DFT results

formula  case  method  remark  energy of the up-polarized state relative to the down-polarized state [J/m²]
ferroelectric Pca2_1 Hf0.5Zr0.5O2(001) film sandwiched between Mo(110) electrodes under short-circuit conditions  8-cation-plane ordered-alloy film, bcc Mo electrodes strained to the film's in-plane lattice, abrupt monodomain model, P referenced to cubic fluorite, top electrode's interfacial plane replaced by W  PBEsol with a finer k-mesh on r2SCAN+rVV10 geometries  not checked against measurements  -0.20
a shorted capacitor of polar (Pca21) Hf0.5Zr0.5O2 (001) between O-ended RuO2(100) electrodes  8 cation planes thick, ordered alloy, rutile RuO2 strained to fit the film, abrupt single-domain model, polarization counted from cubic fluorite, with 1 O added for each outermost cation at its top interface  r2SCAN+rVV10  not checked against measurements; an energy is sensitive to spin  -0.85
a shorted capacitor of polar (Pca21) ZrO2 (001) between Ti-ended TiN(111) electrodes  8 cation planes thick, rock-salt TiN strained to fit the film, abrupt single-domain model, polarization counted from cubic fluorite, with 1 O removed for each outermost cation at its top interface  PBEsol on r2SCAN+rVV10 geometries  not checked against measurements  -0.11
zero-bias junction of FE Hf0.5Zr0.5O2(001) (Pca2_1) with Ti-terminated TiN(111) on both sides  8 cation planes thick, ordered alloy, rock-salt TiN strained to fit the film, abrupt single-domain model, polarization counted from cubic fluorite, with Nb in place of all the outermost cations and 1/2 O added for each outermost cation at its top interface  PBEsol with a finer k-mesh on r2SCAN+rVV10 geometries  not checked against measurements  -0.32
a shorted capacitor of polar (Pca21) Hf0.5Zr0.5O2 (001) between W(110) electrodes  8 cation planes thick, ordered alloy, bcc W strained to fit the film, abrupt single-domain model, polarization counted from cubic fluorite, with Mo in place of all the outermost cations and 1 O added for each outermost cation at its top interface  LDA on r2SCAN+rVV10 geometries  not checked against measurements; an energy is sensitive to spin  -1.16